{"formula": "MnV5Cl12", "sg": "C2/m", "xc": "r2SCAN+U+rVV10 shifted to the HSE06 gap", "long-wavelength limit of the optical refractive index n∞": 1.87, "high-frequency dielectric constant ε∞": 3.51, "real refractive index (589 nm)": 1.91, "long-wavelength Δn": 0.076, "birefringence value (Δn) at λ = 589 nm": 0.088, "νd": 35}
{"formula": "Li2Ba2CeO5", "sg": "C2/m", "xc": "r2SCAN shifted to the HSE06 gap", "long-wavelength limit of the optical refractive index n∞": 1.94, "high-frequency dielectric constant ε∞": 3.75, "real refractive index (589 nm)": 1.98, "long-wavelength Δn": 0.122, "birefringence value (Δn) at λ = 589 nm": 0.134, "νd": 31}
{"formula": "K3AgMgCl6", "sg": "R-3m", "xc": "r2SCAN+rVV10 shifted to the HSE06 gap", "long-wavelength limit of the optical refractive index n∞": 1.62, "high-frequency dielectric constant ε∞": 2.61, "real refractive index (589 nm)": 1.63, "long-wavelength Δn": 0.020, "birefringence value (Δn) at λ = 589 nm": 0.021, "νd": 47}
{"formula": "TlCeP2S7", "sg": "P2_1/c", "xc": "r2SCAN+rVV10 shifted to the HSE06 gap", "long-wavelength limit of the optical refractive index n∞": 2.20, "high-frequency dielectric constant ε∞": 4.82, "real refractive index (589 nm)": 2.25, "long-wavelength Δn": 0.044, "birefringence value (Δn) at λ = 589 nm": 0.050, "νd": 29}
{"formula": "Pb3AlF9·H2O", "sg": "P-1", "xc": "r2SCAN shifted to the HSE06 gap", "long-wavelength limit of the optical refractive index n∞": 1.71, "high-frequency dielectric constant ε∞": 2.93, "real refractive index (589 nm)": 1.74, "long-wavelength Δn": 0.008, "birefringence value (Δn) at λ = 589 nm": 0.009, "νd": 44, "measured": "refractive index = 1.694 (aravaipaite, single crystal, at 589 nm, greatest principal value)"}
{"formula": "K2HgCl2F2", "sg": "Pbam", "xc": "r2SCAN shifted to the HSE06 gap", "long-wavelength limit of the optical refractive index n∞": 1.67, "high-frequency dielectric constant ε∞": 2.80, "real refractive index (589 nm)": 1.70, "long-wavelength Δn": 0.081, "birefringence value (Δn) at λ = 589 nm": 0.092, "νd": 33}
{"formula": "Na8OBr3Cl3", "sg": "R-3m", "xc": "r2SCAN+rVV10 shifted to the HSE06 gap", "long-wavelength limit of the optical refractive index n∞": 1.57, "high-frequency dielectric constant ε∞": 2.47, "real refractive index (589 nm)": 1.59, "long-wavelength Δn": 0.004, "birefringence value (Δn) at λ = 589 nm": 0.005, "νd": 37}
{"formula": "CsRbMgSn", "sg": "Amm2", "xc": "r2SCAN shifted to the HSE06 gap", "long-wavelength limit of the optical refractive index n∞": 3.18, "high-frequency dielectric constant ε∞": 10.1, "real refractive index (589 nm)": 3.30, "long-wavelength Δn": 0.587, "birefringence value (Δn) at λ = 589 nm": 1.575, "direct optical absorption onset E_onset at 1 μm⁻¹ [eV]": 0.90}
{"formula": "vacancy-ordered double perovskite Cs2TeBr6", "sg": "Fm-3m", "xc": "r2SCAN+rVV10 shifted to the HSE06 gap", "long-wavelength limit of the optical refractive index n∞": 2.19, "high-frequency dielectric constant ε∞": 4.80, "real refractive index (589 nm)": 2.40, "direct optical absorption onset E_onset at 1 μm⁻¹ [eV]": 2.81, "theoretical absorption onset relative to the band gap [eV]": 0.30, "direct optical absorption onset E_onset at 10 μm⁻¹ [eV]": 2.93}
{"formula": "Bi2Se4Cl7", "sg": "P-1", "xc": "r2SCAN+rVV10 shifted to the HSE06 gap", "long-wavelength limit of the optical refractive index n∞": 2.38, "high-frequency dielectric constant ε∞": 5.68, "real refractive index (589 nm)": 2.16, "long-wavelength Δn": 0.225, "birefringence value (Δn) at λ = 589 nm": 0.622, "direct optical absorption onset E_onset at 1 μm⁻¹ [eV]": 1.64}
{"formula": "Sr2N2S", "sg": "C2/c", "xc": "r2SCAN shifted to the HSE06 gap", "long-wavelength limit of the optical refractive index n∞": 2.31, "high-frequency dielectric constant ε∞": 5.34, "real refractive index (589 nm)": 2.99, "long-wavelength Δn": 0.545, "birefringence value (Δn) at λ = 589 nm": 1.794, "direct optical absorption onset E_onset at 1 μm⁻¹ [eV]": 1.81}
{"formula": "CuPuCl6", "sg": "C2/m", "xc": "r2SCAN+rVV10 shifted to the HSE06 gap", "long-wavelength limit of the optical refractive index n∞": 1.98, "high-frequency dielectric constant ε∞": 3.91, "real refractive index (589 nm)": 2.08, "long-wavelength Δn": 0.180, "birefringence value (Δn) at λ = 589 nm": 0.259, "direct optical absorption onset E_onset at 1 μm⁻¹ [eV]": 2.94}